{"formula": "Bi2Sc2Sb2Te9", "sg": "#8", "case": "two-dimensional crystal, 2-layer", "xc": "HSE06+D3(BJ)", "electron affinity [eV]": 4.05}
{"formula": "Co6U3ScGe2", "sg": "#156", "xc": "AM05", "ΔHf [eV per atom]": -0.41}
{"formula": "La5Ge2Sb", "sg": "#69", "case": "neutral germanium self-interstitial, 32 atoms per supercell", "xc": "r²SCAN", "largest displacement of a host atom [Å]": 0.770}
{"formula": "Ba2PbCaSe3S", "sg": "P1", "xc": "HSE06", "cell volume per atom [Å³ per atom]": 31.2}
{"formula": "Al4AgCo2", "sg": "#160", "xc": "PBEsol+DMFT", "theoretical band-gap energy [eV]": 0.00}
{"formula": "CuAgCo2", "sg": "#139", "xc": "r2SCAN+rVV10", "electronic density of states near the Fermi level (within about 0.4 eV) [states/eV per atom]": 0.565, "spin polarisation in the vicinity of the Fermi level [%]": -52.60, "largest atomic spin magnetic moment [μB]": 2.019}
{"formula": "Ti6Ir7Al16", "sg": "Fm-3m", "case": "Fe substituting for Ir (site 2 of 2), 1 in 7", "xc": "r²SCAN", "cell parameter a [Å]": 12.05, "average bond length at the dopant site (8 nearest neighbors) [Å]": 2.532, "ΔV_atom/V_atom [%]": -0.836}
{"formula": "AlPtW", "sg": "#119", "case": "neutral tungsten vacancy (next to 6 Al, 4 Pt and 2 W), 24-atom cell, chemical potentials of the pure elements", "xc": "r²SCAN", "formation energy [eV]": 1.19}
{"formula": "Cd2BaCs2O4", "sg": "#12", "xc": "HSE06", "ΔHf [eV per atom]": -1.41}
{"formula": "SnAlBaH", "sg": "#156", "case": "neutral hydrogen vacancy, 36 atoms per supercell", "xc": "r²SCAN", "average outward relaxation of the first-neighbor shell around the defect [Å]": -0.001, "largest displacement of a host atom [Å]": 0.026}
{"formula": "La6SbBi5", "sg": "C2/m", "case": "(010) surface, 20.8 Å film", "xc": "HSE06", "work function φ [eV]": 3.63}
{"formula": "Ir4Ca3Ge4", "sg": "#217", "case": "neutral boron interstitial defect, 33-atom cell, chemical potentials of the pure elements", "xc": "HSE06", "remark": "doubtful: it includes the strain energy of another functional's geometry", "formation energy [eV]": 0.70}
{"formula": "NbTi2", "sg": "#139", "case": "(001) surface plane, 13.1 Å slab", "xc": "LDA", "remark": "doubtful: it includes the strain energy of another functional's geometry", "surface energy per unit area [J/m^2]": 1.91}
{"formula": "hexagonal Mn3Ge", "xc": "PBEsol+DMFT", "largest local d moment surviving at long times in the paramagnet [μB]": 3.061, "max. d-shell μ_inst [μB]": 3.352}
{"formula": "RhNb14Ta", "sg": "#123", "xc": "GGA-PBEsol", "electronic density of states near the Fermi level (within about 0.4 eV) [states/eV per atom]": 1.119}
{"formula": "In4CuPt2", "sg": "#166", "case": "(11-20) surface plane, 8.6 Å slab", "xc": "HSE06", "remark": "doubtful: it includes the strain energy of another functional's geometry", "surface energy per unit area [J/m^2]": 0.88}
{"formula": "Au5YLa4", "sg": "#123", "xc": "GGA-PBEsol", "bulk modulus B [GPa]": 79}
{"formula": "Cu2AgMg", "sg": "#139", "case": "(100) surface plane, 7.7 Å slab", "xc": "r²SCAN", "average nearest-neighbour interatomic distance [Å]": 2.627, "film thickness measured between the outermost atomic centers [Å]": 6.111, "closest atom–atom distance [Å]": 2.582}
{"formula": "Ta2Sr3O7", "sg": "#139", "case": "tantalum-site niobium, 1 out of 4", "xc": "HSE06", "electronic density of states near the Fermi level (within about 0.4 eV) [states/eV per atom]": 0.193}
{"formula": "A15 triniobium aluminide", "sg": "#223", "xc": "OFR2", "electronic density of states near the Fermi level (within about 0.4 eV) [states/eV per atom]": 1.251}
{"formula": "L12 Pd3Fe", "case": "palladium-site silver, 1 out of 24", "xc": "r²SCAN", "electronic density of states near the Fermi level (within about 0.4 eV) [states/eV per atom]": 0.741, "spin polarisation in the vicinity of the Fermi level [%]": -47.34, "net magnetic moment of the simulation cell (spin only) [μB]": 35.01, "largest atomic spin magnetic moment [μB]": 3.494}
{"formula": "InPd3", "sg": "#221", "case": "indium-site copper, Cu doping level: 12.5%", "xc": "vdW-DF-C09", "electronic density of states near the Fermi level (within about 0.4 eV) [states/eV per atom]": 0.815}
{"formula": "PtK2C6N6", "sg": "#162", "case": "carbon-site arsenic, 1 out of 18", "xc": "GGA-PBEsol", "remark": "doubtful", "theoretical maximum bandgap in the neighbourhood of the Fermi energy [eV]": 1.414}
{"formula": "RbAlO2 (rubidium aluminate)", "sg": "#122", "case": "(110) surface plane, 15.8 Å slab", "xc": "HSE12s", "theoretical band-gap energy [eV]": 4.58}
{"formula": "Sn4Ge3C", "sg": "#8", "xc": "r²SCAN", "cell volume per atom [Å³ per atom]": 25.2}
{"formula": "W8Ta3Zr", "sg": "#156", "xc": "EAM (force field)", "cell volume per atom [Å³ per atom]": 18.0}
{"formula": "NbTiCAs", "sg": "#187", "case": "(11-20) surface plane, 8.1 Å slab", "xc": "optB88-vdW", "work function φ [eV]": 3.98}
{"formula": "FeVMg6O8", "sg": "#123", "case": "neutral magnesium vacancy (site 1 of 3), 32-atom cell, chemical potentials of the pure elements", "xc": "r²SCAN", "remark": "doubtful: the run may have ended in a false, metastable or unconverged electronic or spin state", "formation energy [eV]": 2.40}
{"formula": "AlAg4La5", "sg": "#123", "xc": "r2SCAN+SOC", "electronic density of states near the Fermi level (within about 0.2 eV) [states/eV per atom]": 0.828}
{"formula": "6H-carborundum", "case": "silicon-site magnesium (site 3 of 3), 1 out of 24", "xc": "GGA-PBEsol", "remark": "doubtful", "substitution energy [eV]": 4.32}
{"formula": "NiIrO4", "sg": "#13", "xc": "r²SCAN", "remark": "doubtful", "ΔHf [eV per atom]": -0.91}
{"formula": "ZrGe (zirconium monogermanide)", "sg": "#62", "case": "(110) surface plane, 3.4 Å slab", "xc": "HSE06", "electronic density of states near the Fermi level (within about 0.2 eV) [states/eV per atom]": 0.544}